crystal & case & method & remark & result \\
\hline
Ti-doped polar orthorhombic Hf$_{0.5}$Zr$_{0.5}$O$_{2}$ (Pca2₁) with Ti on 12.5% of cation sites & Hf$_{14}$Zr$_{14}$Ti$_{4}$O$_{64}$ SQS (one configuration), (111) film strained biaxially by -2%, collective polarization reversal, o-t-o path & r²SCAN+rVV10 & the tetragonal structure is distorted & volume per cation site at the transition state 32.84 Å3; calculated E$_{g}$ (at the transition state) 3.51 eV \\
Al$_{0.75}$Sc$_{0.25}$N (wurtzite), Zn content 2.08% and Zr content 2.08% of cation sites & fully relaxed, one Al$_{34}$Sc$_{12}$ZrZnN$_{48}$ SQS, uniform switching through the layered hexagonal (P6_3/mmc) structure & r²SCAN+rVV10 & - & volume per cation site at the transition state 21.62 Å3; axial ratio c/a of the saddle-point configuration 1.288; calculated E$_{g}$ (at the transition state) 2.29 eV \\
As-doped layered hexagonal Al$_{0.75}$Sc$_{0.25}$N, held flat, with As on 8.33% of anion sites & no applied stress, one SQS realization with cell contents Al$_{36}$Sc$_{12}$N$_{44}$As$_{4}$ & r²SCAN+rVV10 & - & volume per cation site 22.91 Å3; lattice parameter ratio c/a 1.288 \\
zb-GaN:Be,Si with Be on 16.7% and Si on 16.7% of cation sites & no applied stress, one SQS realization with cell contents Ga$_{32}$Be$_{8}$Si$_{8}$N$_{48}$ & r²SCAN+rVV10 & - & volume per cation site 20.58 Å3 \\
Mn-doped rocksalt ZnO with 4.17% of the cation sites substituted & no applied stress, one SQS realization with cell contents Zn$_{46}$Mn$_{2}$O$_{48}$ & r²SCAN+rVV10 & - & volume per cation site 19.34 Å3; total magnetization of the cell, spin only, initialized ferromagnetically 10 μB \\
non-polar Pbcn phase of HfO$_{2}$ with 6.25% of the cations replaced by Gd and 1.56% of the O sites vacant for charge compensation & epitaxially strained to the (111) plane of the polar phase at +2% biaxial strain, in its own lowest-energy orientation, single Hf$_{30}$Gd$_{2}$O$_{63}$ SQS & r²SCAN+rVV10 & - & volume per cation site 35.91 Å3; in-plane film stress, averaged over the two in-plane directions (tensile > 0) 3.5 GPa \\
antipolar orthorhombic (Pbca) ZrO2 with Ho on 18.8% of the cation sites and compensating vacancies on 4.69% of the O sites & stress-free, one quasi-random Zr26Ho6O61 cell & r²SCAN+rVV10 & the antipolar phase is strongly distorted; a more distorted form of the stress-free antipolar phase is lower & volume per cation site 34.57 Å3 \\
zinc blende AlN with Ca on 2.08% of the cation sites and O on 2.08% of the anion sites & stress-free, one quasi-random Al47CaN47O cell & r²SCAN+rVV10 & - & volume per cation site 21.02 Å3 \\
polar orthorhombic (Pca21) Hf0.5Zr0.5O2 with Ba on 3.12% of the cation sites and Ta on 6.25% of the cation sites & stress-free, one quasi-random Zr15Hf14Ta2BaO64 cell, lowest unconstrained path found for polarization reversal in 32 formula units & r²SCAN+rVV10 & the saddle is unconfirmed & volume per cation site at the transition state 33.86 Å3; calculated E$_{g}$ (at the transition state) 4.16 eV \\
Zn+Ge co-substituted rocksalt AlN (cation-site fractions: 8.33% Zn, 8.33% Ge) & no applied stress, one SQS realization with cell contents Al$_{40}$Zn$_{4}$Ge$_{4}$N$_{48}$ & r²SCAN+rVV10 & - & volume per cation site 16.85 Å3 \\
La-doped polar orthorhombic HfO$_{2}$ (Pca2₁) with La on 6.25% of cation sites and charge-compensating vacancies on 1.56% of O sites & -2% biaxially strained (111) film, disorder represented by a single Hf$_{30}$La$_{2}$O$_{63}$ SQS, concerted polarization flip via Pbcm as the oxygens pass between cations from one side of their plane to the other & r²SCAN+rVV10 & - & volume per cation site at the transition state 32.57 Å3; calculated E$_{g}$ (at the transition state) 3.86 eV \\
ZnO (wurtzite), Na content 25% and B content 25% of cation sites & no applied stress, one SQS realization with cell contents Zn$_{24}$Na$_{12}$B$_{12}$O$_{48}$ & r²SCAN+rVV10 & - & volume per cation site 22.37 Å3; lattice parameter ratio c/a 1.612; average internal cell parameter u, in units of c 0.3793 \\
GaN (wurtzite), Sr content 16.7% and Sn content 16.7% of cation sites & zero pressure, single Ga$_{32}$Sr$_{8}$Sn$_{8}$N$_{48}$ SQS realization, lowest switching path found with all atoms free to move independently, 48 f.u. & r²SCAN+rVV10 & - & volume per cation site at the transition state 26.84 Å3; axial ratio c/a of the saddle-point configuration 1.616; calculated E$_{g}$ (at the transition state) 0.47 eV \\
GaN:Mg,Zr (8.33 and 8.33 cat%, respectively), layered hexagonal structure with the layers fixed flat & on a wurtzite-phase (0001) template at -2% epitaxial strain, single quasirandom Ga$_{40}$Mg$_{4}$Zr$_{4}$N$_{48}$ supercell & r²SCAN+rVV10 & - & volume per cation site 22.62 Å3; lattice parameter ratio c/a 1.644; in-plane film stress, averaged over the two in-plane directions (tensile > 0) -28.0 GPa \\
zinc blende AlN with Be on 12.5% of the cation sites and Hf on 12.5% of the cation sites & stress-free, one quasi-random Al36Be6Hf6N48 cell & r²SCAN+rVV10 & - & volume per cation site 21.25 Å3 \\
tetragonal (P42/nmc) HfO2 with Ti on 12.5% of the cation sites & clamped to the polar phase's (111) plane at -2% biaxial strain, in its own lowest orientation, one quasi-random Hf28Ti4O64 cell & r²SCAN+rVV10 & the tetragonal cell is distorted, and is tetragonal only on average & volume per cation site 32.74 Å3; in-plane film stress, averaged over the two in-plane directions (tensile > 0) -2.3 GPa \\
Ga-doped polar orthorhombic Hf$_{0.25}$Zr$_{0.75}$O$_{2}$ (Pca2₁) with Ga on 12.5% of cation sites and charge-compensating vacancies on 3.12% of O sites & 0 GPa, one Zr$_{21}$Hf$_{7}$Ga$_{4}$O$_{62}$ quasirandom supercell, spatially uniform +P to −P switching, cross-plane oxygen motion through Pbcm & r²SCAN+rVV10 & the polar phase is strongly distorted; includes an atom's hop to another site & volume per cation site at the transition state 32.65 Å3; calculated E$_{g}$ (at the transition state) 3.92 eV \\
wurtzite GaN with Cr on 4.17% of the cation sites & stress-free, one quasi-random Ga46Cr2N48 cell, lowest unconstrained path found for polarization reversal in 48 formula units & r²SCAN+rVV10 & - & volume per cation site at the transition state 23.22 Å3; axial ratio c/a of the saddle-point configuration 1.641; calculated E$_{g}$ (at the transition state) 0.69 eV \\
wurtzite AlN with Mg on 8.33% of the cation sites and Si on 8.33% of the cation sites & (0001) film at +3% biaxial strain, one quasi-random Al40Mg4Si4N48 cell, uniform polarization reversal through the layered hexagonal structure & r²SCAN+rVV10 & - & volume per cation site at the transition state 18.87 Å3; axial ratio c/a of the saddle-point configuration 1.327; calculated E$_{g}$ (at the transition state) 3.75 eV \\
polar orthorhombic (Pca21) ZrO2 with Zn on 3.12% of the cation sites and compensating vacancies on 1.56% of the O sites & clamped to the polar phase's (111) plane at -2% biaxial strain, in its own lowest orientation, one quasi-random Zr31ZnO63 cell & r²SCAN+rVV10 & - & volume per cation site 33.19 Å3; in-plane film stress, averaged over the two in-plane directions (tensile > 0) -7.4 GPa \\
polar orthorhombic ZrO$_{2}$ (space group Pca2₁) & (101)-oriented film under -2% epitaxial (biaxial) strain, coherent switching by the shift-across (SA) path through Pbcm & r²SCAN+rVV10 & - & volume per cation site at the transition state 32.57 Å3; calculated E$_{g}$ (at the transition state) 4.51 eV \\
monoclinic (P21/c) HfO2 with Lu on 6.25% of the cation sites and compensating vacancies on 1.56% of the O sites & clamped to the polar phase's (111) plane at -2% biaxial strain, in its own lowest orientation, one quasi-random Hf30Lu2O63 cell & r²SCAN+rVV10 & the monoclinic phase is strongly distorted & volume per cation site 34.28 Å3; in-plane film stress, averaged over the two in-plane directions (tensile > 0) -2.9 GPa \\
rock salt Al0.75Sc0.25N with As on 4.17% of the anion sites & stress-free, one quasi-random Al36Sc12N46As2 cell & r²SCAN+rVV10 & - & volume per cation site 18.97 Å3 \\
antipolar orthorhombic (Pbca) ZrO$_{2}$ doped with 6.25 cat.% Sn & epitaxially strained to the (001) plane of the polar phase at +2% biaxial strain, in its own lowest-energy orientation, single Zr$_{30}$Sn$_{2}$O$_{64}$ SQS & r²SCAN+rVV10 & - & volume per cation site 34.32 Å3; in-plane film stress, averaged over the two in-plane directions (tensile > 0) 7.7 GPa \\
antipolar orthorhombic (Pbca) HfO2 with Er on 6.25% of the cation sites and compensating vacancies on 1.56% of the O sites & clamped to the polar phase's (001) plane at +2% biaxial strain, in its own lowest orientation, one quasi-random Hf30Er2O63 cell & r²SCAN+rVV10 & - & volume per cation site 33.95 Å3; in-plane film stress, averaged over the two in-plane directions (tensile > 0) 7.1 GPa \\
AlN (wurtzite), Mg content 16.7% and Hf content 16.7% of cation sites & (0001)-oriented film at +1% epitaxial strain, biaxial, one Al$_{32}$Mg$_{8}$Hf$_{8}$N$_{48}$ special quasirandom structure, uniform switching through the hexagonal layered (h-BN-type) phase & r²SCAN+rVV10 & - & volume per cation site at the transition state 20.64 Å3; axial ratio c/a of the saddle-point configuration 1.365; calculated E$_{g}$ (at the transition state) 1.23 eV \\
layered hexagonal (held flat) ZnO with Be on 8.33% of the cation sites & clamped to the wurtzite phase's (0001) plane at -2% biaxial strain, one quasi-random Zn44Be4O48 cell & r²SCAN+rVV10 & - & volume per cation site 22.35 Å3; lattice parameter ratio c/a 1.709; in-plane film stress, averaged over the two in-plane directions (tensile > 0) -16.3 GPa \\
wurtzite AlN with Ca on 16.7% of the cation sites and Si on 16.7% of the cation sites & (0001) film at -2% biaxial strain, one quasi-random Al32Ca8Si8N48 cell, uniform polarization reversal through the layered hexagonal structure & r²SCAN+rVV10 & - & volume per cation site at the transition state 21.37 Å3; axial ratio c/a of the saddle-point configuration 1.630; calculated E$_{g}$ (at the transition state) 1.63 eV \\
zinc blende AlN with Li on 4.17% of the cation sites and P on 4.17% of the cation sites & stress-free, one quasi-random Al44Li2P2N48 cell & r²SCAN+rVV10 & - & volume per cation site 20.71 Å3 \\
HfO$_{2}$, tetragonal, S.G. P42/nmc, cation sites 6.25% Y and 3.12% W & no applied stress, one SQS realization with cell contents Hf$_{29}$Y$_{2}$WO$_{64}$ & r²SCAN+rVV10 & - & volume per cation site 33.39 Å3 \\
polar orthorhombic (Pca21) HfO2 with Ce on 12.5% of the cation sites & (001) film at -2% biaxial strain, one quasi-random Hf28Ce4O64 cell, uniform polarization reversal through the tetragonal structure & r²SCAN+rVV10 & - & volume per cation site at the transition state 33.17 Å3; calculated E$_{g}$ (at the transition state) 2.60 eV \\
(Al, V):ZrO$_{2}$, antipolar orthorhombic Pbca, Al/(all cations) = 6.25%, V/(all cations) = 6.25% & no applied stress, one SQS realization with cell contents Zr$_{28}$Al$_{2}$V$_{2}$O$_{64}$ & r²SCAN+rVV10 & - & volume per cation site 32.77 Å3 \\